TiN(100)-supported Sb_6 cluster (bare support), lowest in energy among the flat-lying isomers
functional: r2SCAN+rVV10
minimum Sb–Sb distance within the cluster: 2.72 Å
closest contact with a surface Ti atom: 2.91 Å
q_B(cluster): -1.37 e
Σm_Hirshfeld over the cluster atoms (spin only): 0.0 μB
adhesion energy relative to the free cluster frozen in its supported geometry (positive = bound): 6.15 eV

bare Ru(0001) vs. hydroxylated m-ZrO2(-111), σ(μ-OH) = 4.5 nm⁻², initial uptake of tricarbonyl(trimethylenemethane)ruthenium after the inhibitor 3-hexyne (100 Pa; a full layer wherever it stays), precursor pressure of 10 Pa
functional: transition-state theory on r2SCAN+rVV10 (no better than guessing on published processes)
remark: this method missed its lab check on sticking probabilities; first steps on ideal surfaces, not a film's selectivity; the limits are for a further step that takes 1 s or no time; this approach missed its lab check on selectivity; uptake on Ru(0001) is rough; uptake on ZrO2 is rough
log10 uptake-rate ratio, Ru(0001) over ZrO2, at 150 °C (lower bound): -16.3
log10 uptake-rate ratio, Ru(0001) over ZrO2, at 250 °C (lower bound): -13.2
log10 uptake-rate ratio, Ru(0001) over ZrO2, at 350 °C (lower bound): -11.1
upper end of the range of log10(rate on Ru(0001) / rate on ZrO2) for uptake at 150 °C: -11.0
upper end of the range of log10(rate on Ru(0001) / rate on ZrO2) for uptake at 250 °C: -6.5
upper end of the range of log10(rate on Ru(0001) / rate on ZrO2) for uptake at 350 °C: -5.5

adsorbed Mo(C6H6)2 on tetragonal MoSi2(112) (Si termination, Si precoverage 15.7 nm⁻²), surface cell area 1.65 nm²
functional: rev-vdW-DF2
remark: the search may have missed a lower arrangement of the layer; the layer is metastable
longest intra-adsorbate Mo-C bond length: 2.30 Å
d_C–C of the adsorbed species: 1.42 Å

amorphous gallium zinc oxide with an atomic Ga:Zn ratio of 1:5, H atom (of a hydroxyl; nearest O at 0.973 and 2.40 Å; its O has Zn at 2.02 Å (which has 4 O), Zn at 2.08 Å (4 O), Zn at 2.15 Å (4 O)) at interstitial H (charge -1; as a hydroxyl; nearest metals Zn at 2.4 Å, Zn at 2.4 Å, Zn at 2.4 Å, Ga at 2.9 Å and Zn at 2.9 Å)
functional: LAK on r2SCAN geometries
remark: such values missed their lab check, which had only other elements; a learned potential made the glass; metals trap two of the electrons, and in HSE06 such forms are almost never as stable as charge +1
²H quadrupole coupling constant C_Q: 0.279 MHz
quadrupolar asymmetry parameter η_Q: 0.00

amorphous InGaZnO4 with 6.9 OH groups/nm², Cl atom (in Cl4Ta; bonded to Ta, and to In of the surface) of reacted TaCl5 (split into Cl4Ta (on In and O) and Cl (on Ga)), surface concentration Γ = 0.86 nm⁻²
functional: r2SCAN+rVV10
remark: one small patch, and a learned potential made the glass; the surface is metastable, as it has a lower form; other products may be lower
Cl–Ta bond length: 2.52 Å
d(Cl–In_surf): 2.67 Å
height above the topmost non-hydrogen atom of the adsorbate-free surface: 1.0 Å

the aqueous reaction H2O + Si2H6 → SiH3(OH) + SiH4, undissociated molecules at 1 mol/L in pure water, no explicit solvent
functional: PBE0-D3(BJ)/SMD//B3LYP-D4
remark: checked against only a few measurements
change in Gibbs energy on reaction at 25 °C: -62.8 kJ mol⁻¹

(2×1)-reconstructed Si0.5Ge0.5(100) with each dimer atom capped by one H, SiH2Cl2 adsorbed, 1.22 nm² supercell
functional: r2SCAN+rVV10
remark: one random arrangement of the alloy
d(Si_ads–H_surf), shortest: 2.95 Å

SiClCH3 adsorbed on Si-terminated TiSi(210) (axes b < c < a)
functional: r2SCAN+rVV10//rev-vdW-DF2
remark: the same calculation in rev-vdW-DF2 missed its lab check
E_f (vs. CH4(g), SiH4(g), HCl(g), H2(g)): -1.41 eV

wurtzite AlN with Hf on 4.17% of the cation sites and C on 4.17% of the anion sites, stress-free, one quasi-random Al46Hf2C2N46 cell, uniform polarization reversal through the layered hexagonal structure
functional: DFT (PBEsol)
remark: the same calculation in r2SCAN+rVV10 missed its lab check; real films switch at far lower fields
intrinsic coercive field for forward switching, from the steepest slope of the energy path: 24.5 MV/cm
ideal coercive field from the steepest point of the switching energy profile, backward: 23.1 MV/cm

elementary step Si3H8* → SiH3SiH2* + SiH3* on Si-terminated PtSi(011) (b < a < c setting)
functional: r2SCAN+rVV10//rev-vdW-DF2
remark: not checked against measurements
reaction energy at infinite separation of the adsorbed species: -1.86 eV

amorphous SiO2 with 4.1 OH/nm², reaction Ru(tmm)(CO)3 → Ru(tmm)(CO)2* + CO (Ru(tmm)(CO)3 = tricarbonyl(trimethylenemethane)ruthenium) at a full inhibitor layer of butanoic acid (bound by nPrCOOH + OH* → C4H7O2* + H2O; 3.4 per nm²), 1.45 nm² supercell, gas pressure 10 Pa
functional: transition-state theory on HSE06-D3(BJ)//r2SCAN+rVV10
remark: not checked against measurements; one patch of a glass that a learned potential made; the separated products may be too high; the slab has a lower form; with estimated vibrations
activation energy from the local Arrhenius slope for gaseous product desorption at 250 °C: 0.29 eV
log10 of the rate coefficient for desorption of the gaseous product in s⁻¹ at 250 °C: 12.3

Hf (space group P6_3/mmc), Ru_i migration
functional: r2SCAN meta-GGA
remark: not checked against measurements; a lower path may be missing
highest saddle-point energy along the Ru diffusion path relative to bulk Ru: 1.74 eV

gas-phase ion-pair formation e⁻ + IrCp → Ir⁻ + Cp⁺ + e⁻
functional: B2GP-PLYP-D3(BJ)//ωB97X-D3(BJ)
remark: not checked against measurements
thermochemical threshold at 0 K: 9.77 eV

H interstitial (H_i) near the interface, nitrided SiO2 on 4H-SiC polar faces, in a-SiO2 at a distance of 1.9 Å from interface 1, where the 4H-SiC (0001) Si face meets nitrided SiO2, attached to 1 N when q = +1 and 1 Si when q = -1
functional: TASK
remark: one site in one model; the same calculation in HSE06 missed its lab check
defect level (+1/-1) above E_V of 4H-SiC: 1.89 eV

atomic Cl overlayer on the Co-Si co-terminated (100) face of CoSi, surface cell area 1.17 nm²
functional: rev-vdW-DF2
remark: the surface itself rearranges
surface work function at 13.7 adsorbates/nm²: 5.67 eV
adsorbate Bader charge, averaged over the adlayer, at 13.7 adsorbates/nm²: -0.61 e

pristine rhodium (111) substrate, Cl atom (bonded to H, and to Rh of the surface) of intact adsorbed HCl, surface concentration Γ = 1.01 nm⁻²
functional: r2SCAN ΔSCF on r2SCAN+rVV10 geometries
remark: at best metastable, as a reacted form is lower
E_B(Cl 2p3/2) (E_F = 0, calibrated to one experimental line): 200.38 eV

baddeleyite-type HfO2, W_Hf
functional: HSE06 hybrid DFT
full width at half maximum of the emission band at 300 K for electron capture at charge +2: 0.70 eV

PSG with a cation fraction P/(P + Si) of 1/9 (model Si32P4O74), one CH4 molecule, lowest-energy site in one cell, centered 2.99 Å from the nearest atom of the pristine glass, shortest contact H–O 2.53 Å
functional: rev-vdW-DF2 on r2SCAN+rVV10 geometries
remark: not checked against measurements; the glass is a bond-switching model
solution energy (relative to the free gas, negative if bound): -0.26 eV

gas-phase reaction WF6 + Si(OSiH3)3 → WF5 + SiF(OSiH3)3, second reactant: a molecular model of an E′ centre, which is a threefold Si with an unpaired electron; surface modeled: silica
functional: transition-state theory with Eckart tunneling on PW6B95-D3(BJ)//ωB97X-D3(BJ)
remark: not checked against measurements; overstated, as the saddle lies below the reactants; strong spin-orbit coupling is left out
log₁₀[k_∞(100 °C)/(cm³ molec⁻¹ s⁻¹)]: -11.0
log₁₀[k_∞(200 °C)/(cm³ molec⁻¹ s⁻¹)]: -11.6
log₁₀[k_∞(300 °C)/(cm³ molec⁻¹ s⁻¹)]: -12.0
log₁₀[k_∞(400 °C)/(cm³ molec⁻¹ s⁻¹)]: -12.2

bare RuAl (110) substrate, surface Ru atom (bonded to 6 Al and 4 Ru, and to S of the adsorbate; 0.2 Å above the adsorbate-free surface's top heavy atom) beside intact adsorbed thiophene, surface concentration Γ = 1.00 nm⁻²
functional: r2SCAN+rVV10
remark: at best metastable, as a reacted form is lower
shortest Ru–Al bond length: 2.54 Å
maximum bond distance r_max(Ru–Al): 2.72 Å
length of the shortest ruthenium–ruthenium bond: 2.93 Å
length of the longest ruthenium–ruthenium bond: 3.09 Å
ruthenium–sulfur bond distance to the adsorbate: 2.34 Å

V_OH defect (one H inside an O vacancy) in a-In-Ga-Zn-O with In:Ga:Zn = 1:2:1, mean over 4 sites with 1 In + 1 Ga + 1 Zn around the site
functional: HSE06 hybrid DFT
remark: a learned potential made the glass; not checked against measurements; leaves out levels buried in the valence band; some of its traps are shallow in r2SCAN, and may ionise in a larger cell
position of the filled Kohn-Sham defect state relative to the CBM, q = -1: -0.96 eV

MoSi2-type Zr2Pd (space group I4/mmm), r2SCAN structure
functional: LAK + Boltzmann transport with a constant mean free path
remark: not checked against measurements
transverse orbital magnetoresistance Δρ/ρ at Bλ = 100 T nm (averaged over three axes): 0.61 %
transverse orbital magnetoresistance Δρ/ρ at Bλ = 1000 T nm (averaged over three axes): 23 %
longitudinal orbital MR (three-axis average, field × mean free path = 100 T nm): 0.31 %
longitudinal orbital MR (three-axis average, field × mean free path = 1000 T nm): 12 %

clean (110) surface of molybdenum, reaction Mo(NtBu)2(NMe2)2 → Mo(NtBu)(NMe2)2* + NtBu* (Mo(NtBu)2(NMe2)2 = bis(tert-butylimido)bis(dimethylamido)molybdenum) at a full inhibitor layer of butanethiol (bound by BuSH → C4H9S* + ½ H2; 5.9 per nm²), 1.54 nm² supercell, gas pressure 10 Pa
functional: transition-state theory on r2SCAN+rVV10
remark: not checked against measurements; a surface atom is drawn up, over an unknown barrier; from a constrained structure, not a true saddle; the final products' energy is unknown; the top may be a constrained point on the way into the layer; with estimated vibrations
log10 of net reaction events per site per second at 150 °C, disregarding competing reactions: -104.5
log10 of net reaction events per site per second at 250 °C, disregarding competing reactions: -85.7
log10 of net reaction events per site per second at 350 °C, disregarding competing reactions: -73.0

SiF adsorbed on Si-terminated MnP-type RhSi(011) (axes b < a < c)
functional: rev-vdW-DF2
shortest interfacial Si–Rh bond, adsorbate Si to surface Rh: 2.40 Å
shortest Si-Si bond length at the adsorbate/surface interface: 2.52 Å
F–Si bond distance in the adsorbate: 1.61 Å

Co (space group P63/mmc), cleavage through a sheet of Se on Co sites in the (0001) plane, 4.78 Se per nm² or 1 per 4 primitive cells of the plane, neutral cell, cut between atomic planes 1.98 Å apart, with Se on the relaxed surface after cleaving
functional: DFT (PBEsol)
electron work function (of the face with Se): 4.78 eV

gaseous 1-ethylcyclopentadiene (EtCpH), C atom (bonded to H and 2 C; C-C 1.35 to 1.46 Å; the higher in binding energy of 2 such), isolated molecule
functional: HSE06 ΔSCF on r2SCAN+rVV10 geometries
C 1s core-electron binding energy (CEBE) relative to vacuum after calibration to a single measured line: 290.15 eV
carbon 1s core-electron binding energy shift (ΔCEBE) from C bonded to 4 H in gaseous CH4: -0.69 eV

Ru(cyclo[C(CHCH3)CHCHCHCH])(dmpd) adsorbed on Ru(10-11), dmpd: 2,4-dimethylpentadienyl
functional: optB88-vdW//rev-vdW-DF2
remark: the same calculation in rev-vdW-DF2 missed its lab check; close to its periodic image, so may depend on the cell's size; some starts fell apart, so it may be short-lived
formation energy relative to Ru(s), CH4(g) and H2(g): 10.09 eV

cubic GaSb, H_i, using elemental reference phases for the atomic chemical potentials
functional: r2SCAN+rVV10 with HSE06 band edges
remark: an unsure finite-size correction; not checked against measurements
ΔH_f (E_F = E_VBM + E_g/2): 1.38 eV
ground-state defect charge for E_F − E_V = E_g/2: -1 e

Co(CH3N(CH2)CH2CH2N(CH3)CH3) adsorbed at the (111) face of CoSi2 with Si termination
functional: rev-vdW-DF2
shortest interfacial Co–Si bond, adsorbate Co to surface Si: 2.31 Å
shortest Co-Co bond length at the adsorbate/surface interface: 2.59 Å
shortest interfacial N–Si bond, adsorbate N to surface Si: 2.29 Å
Co–C bond distance in the adsorbate: 1.95 Å
Co–N bond distance in the adsorbate: 1.99 Å
longest intra-adsorbate C-N bond length: 1.50 Å

gas-phase reaction Zr(N(CH3)2)4 + HOSiH2OSiH2OH → Zr(OSiH2OSiH2OH)(N(CH3)2)3 + HN(CH3)2, second reactant: a molecular model of a pair of neighbouring silanols; surface modeled: silica
functional: ωB97X-D3(BJ)
H-N distance (new bond, second product): 1.01 Å
MBO of the newly formed H–N bond in product 2: 0.98

the gas-phase dissociation MoCl5(AsH3)⁻ → MoCl4(AsH3)⁻ + Cl
functional: ωB97M-V//ωB97X-D3(BJ)
remark: not checked against measurements; far from the other functionals
dissociation energy at 0 K: 2.87 eV

gas-phase reaction Sn(NCO)4 → Sn(NCO)3 + NCO
functional: a collision-limit estimate on r2SCAN-D4//PBE0-D3(BJ)
remark: not checked against measurements
upper bound on log10(k∞/s⁻¹) at 200 °C: -17.6
upper bound on log10(k∞/s⁻¹) at 300 °C: -11.3
upper bound on log10(k∞/s⁻¹) at 400 °C: -7.0